Zr5Al3C (space group P63/mcm), (0001) surface, Zr2C-terminated, with Zr3Al3 beneath; r²SCAN; work function Φ 2.95 eV
SrMg4Pd (space group Pmma), (101) surface, Sr-terminated, with Mg beneath; r²SCAN; work function Φ 2.90 eV
Ba3CaZn2 (space group P4mm), (101) surface, ending in Zn over Zn and Ba; r²SCAN; work function Φ 3.15 eV
CdSnSb2 (space group I-42d), (101) surface, ending in Sb over Cd, Sb and Sn; r2SCAN+rVV10; work function Φ 4.37 eV
monoclinic BaIrO3 (space group C2/m), (100) surface, Ba-terminated, with O beneath; r²SCAN; work function Φ 2.97 eV
CuGeAsS (space group R3m), (10-11) surface, terminated by half a plane of Cu, with As beneath; r²SCAN; work function Φ 5.53 eV
Ruddlesden–Popper Ba3Sn2O7, (112) surface, terminated by half a plane of BaO, with Sn beneath; r²SCAN; work function Φ 5.02 eV
Sc3Ag4 (space group I4/mmm), (101) surface, Sc-terminated, with Ag and Sc beneath; r²SCAN; work function Φ 3.31 eV
Pr9Ga4 (space group I4/m), (100) surface, Pr-terminated, with PrGa beneath; r²SCAN; work function Φ 3.15 eV
Sr2Pt3AuGa4 (space group P-4m2), (001) surface, terminated by half a plane of Sr, with Ga beneath; r²SCAN; work function Φ 2.16 eV
Y4In2O (space group I4/mmm), (001) surface, Y-terminated, with In beneath; r²SCAN; work function Φ 3.18 eV
CoN (space group F-43m), (110) surface, CoN-terminated, with CoN beneath; r²SCAN; work function Φ 5.07 eV
Mg4In2N (space group I41/amd), (001) surface, In-terminated, with Mg beneath; r²SCAN; work function Φ 4.03 eV
Sm2Mn12P7 (space group P-6), (21-30) surface, Mn-terminated, with SmP beneath; r²SCAN; work function Φ 3.47 eV
LuCu2O4 (space group I41/a), (211) surface, Cu-terminated, with O beneath; r²SCAN; work function Φ 4.47 eV
Y6In2C (space group Fm-3m), (111) surface, Y3In-terminated, with C beneath; r²SCAN; work function Φ 3.47 eV
Zr2Pd2GaBi (space group I-42d), (001) surface, terminated by half a plane of Pd, with Zr beneath; r²SCAN; work function Φ 3.74 eV
Ca2Pd3Al (space group R-3m), (10-11) surface, terminated by half a plane of Pd, with Ca beneath; r²SCAN; work function Φ 2.76 eV
antiperovskite La3AlN, (100) surface, LaAl-terminated, with La2N beneath; r2SCAN+rVV10; work function Φ 2.75 eV
ScFe6Ge4 (space group R-3m), (10-11) surface, Sc-terminated, with Fe beneath; r²SCAN; work function Φ 3.28 eV
Ca10Bi4O3 (space group I4/mmm), (101) surface, ending in CaO over Ca, CaO and Ca; r2SCAN+rVV10; work function Φ 2.97 eV
CaGaN (space group P4/nmm), (100) surface, terminated by half a plane of CaGaN, with CaGaN beneath; r²SCAN; work function Φ 3.23 eV
CuHg2InSe4 (space group Cm), (001) surface, terminated by half a plane of Cu, with Hg beneath; r2SCAN+rVV10; work function Φ 3.78 eV
CeSi2P6 (space group Cmc21), (110) surface, terminated by 2 P, with SiP2 beneath; r²SCAN; work function Φ 4.86 eV